one Bi atom on free-standing monolayer 1H-MoTe2 with two Te vacancies, one in each face and as close as they can be by RPBE on r2SCAN+rVV10 geometries (remark: not checked against measurements; leaving the opening costs more) → cross-layer diffusion barrier starting at the landing site 0.85 eV
one Al adatom on free-standing monolayer h-BN with a four-atom hole (one N and its three neighbours) whose 6 rim atoms each carry one H by r2SCAN+rVV10 (remark: not checked against measurements) → cross-layer diffusion barrier starting at the landing site 0.97 eV